DFT results

| formula | space group | method | result |
|---|---|---|---|
| Y2MnSnO6 | No. 146 | r²SCAN+U | single-crystal elastic constant C11 260 GPa; single-crystal elastic constant C12 139 GPa; single-crystal elastic constant C13 86.9 GPa; single-crystal elastic constant C33 160 GPa; single-crystal elastic constant C44 57.3 GPa; single-crystal elastic constant C14 7.3 GPa |
| TiTaSb | No. 139 | DFT (r2SCAN) | single-crystal elastic constant C11 133 GPa; single-crystal elastic constant C12 110 GPa; single-crystal elastic constant C13 88.1 GPa; single-crystal elastic constant C33 268 GPa; single-crystal elastic constant C44 41.5 GPa; single-crystal elastic constant C66 116 GPa |
| BaCu2SiSeS3 | No. 1 | DFT (r2SCAN) | single-crystal elastic constant C44 17.4 GPa; single-crystal elastic constant C55 10.6 GPa; single-crystal elastic constant C66 19.8 GPa; single-crystal elastic constant C14 3.6 GPa; single-crystal elastic constant C15 0.8 GPa; single-crystal elastic constant C16 9.9 GPa |
| SrBiMnSbO6 | No. 7 | r²SCAN+U | single-crystal elastic constant C46 0.4 GPa |
| MgPd5In4 | No. 123 | DFT (r2SCAN) | single-crystal elastic constant C11 144 GPa; single-crystal elastic constant C12 118 GPa; single-crystal elastic constant C13 116 GPa; single-crystal elastic constant C33 151 GPa; single-crystal elastic constant C44 59.7 GPa; single-crystal elastic constant C66 63.3 GPa |
| Y2CoIr3 | R-3m | DFT (r2SCAN) | single-crystal elastic constant C11 303 GPa; single-crystal elastic constant C12 133 GPa; single-crystal elastic constant C13 115 GPa; single-crystal elastic constant C33 310 GPa; single-crystal elastic constant C44 56.9 GPa; single-crystal elastic constant C14 12.1 GPa |
| La3Y2In | No. 2 | DFT (r2SCAN) | single-crystal elastic constant C44 12.5 GPa; single-crystal elastic constant C55 21.0 GPa; single-crystal elastic constant C66 22.7 GPa; single-crystal elastic constant C14 1.7 GPa; single-crystal elastic constant C15 -2.1 GPa; single-crystal elastic constant C16 -0.2 GPa |
| Ba2SrLaS4 | No. 10 | r²SCAN+rVV10 | single-crystal elastic constant C44 47.2 GPa; single-crystal elastic constant C55 45.8 GPa; single-crystal elastic constant C66 34.0 GPa; single-crystal elastic constant C15 -16.7 GPa; single-crystal elastic constant C25 17.3 GPa; single-crystal elastic constant C35 -0.3 GPa |